crystal	space group	theory	distance to the next valence band [eV]
orthorhombic Br1 Cl1 O2 Rb6	Cmmm, no. 65	r2SCAN+rVV10	0.00
orthorhombic Ag3 Cl1 F2	Pmmn, no. 59	r²SCAN	0.00
triclinic C4H4BrCu3N6	P-1, no. 2	r2SCAN+rVV10	0.05
monoclinic La2 O4	C2/m, no. 12	r²SCAN	0.06
trigonal Ba1 Cu3 Ga1 S4	P3_221, no. 154	r²SCAN	0.00
triclinic C35H33NO4S	P1, no. 1	r2SCAN+rVV10	0.16
rhombohedral Br8 Rb6 Zn1	R-3, no. 148	r2SCAN+rVV10	0.00
monoclinic Ca1 In1 Li1 N2	P2_1/c, no. 14	r²SCAN	0.00
monoclinic Be1 H6 Rb4	Cm, no. 8	r²SCAN	0.27
monoclinic Br8 Cs2 Pb3	C2/m, no. 12	r2SCAN+rVV10	0.00
C8H9BrO2	Pnma	r2SCAN+rVV10	0.00
triclinic Ca1 Hf15 O31	P1, no. 1	r²SCAN	0.04
RaPbBr4	P4/mmm	r2SCAN+rVV10	0.00
half-Heusler TiPtGe	-	r²SCAN	0.00
triclinic C9H10BrNO4S	P-1, no. 2	r2SCAN+rVV10	0.25
orthorhombic Ca1 Cl3 F1 Tl2	Immm, no. 71	r2SCAN+rVV10	0.13
cubic N4 S1 Sr8	F-43m, no. 216	r2SCAN+rVV10	1.10
rhombohedral K1 Pr1 Te2	R-3m, no. 166	r2SCAN+rVV10	0.00
monoclinic I1 O6 Rb5	C2/m, no. 12	r²SCAN	0.01
NaInSiS4	Cmcm	r²SCAN	0.22
TlLuP2S6	P21	r²SCAN	0.10
Ba2SrSi6O12N2	P-3	r²SCAN	0.01
triclinic ordered Hf0.25Zr0.75O2	P1, no. 1	r²SCAN	0.07
orthorhombic Ga2 Pb1 S2 Se2	Cccm, no. 66	r2SCAN+rVV10	0.07
trigonal Ac1 Cs1 O8 Se2	P-3, no. 147	r²SCAN	0.00
triclinic C10H10N5O6V	P-1, no. 2	r2SCAN+rVV10	0.00
orthorhombic Ba4 O10 Sn3	Cmce, no. 64	r²SCAN	0.00
C11H7Br2N5O6	P-1	r2SCAN+rVV10	0.00
rhombohedral rubidium hexafluorobromate (RbBrF6)	R-3, no. 148	r²SCAN	1.50
orthorhombic Rb3 Se2 Te2 V1	Fmm2, no. 42	r2SCAN+rVV10	0.08
C13H11BrO2	P21	r2SCAN+rVV10	0.03
Ca2PtH4	Pmmn	r²SCAN	0.00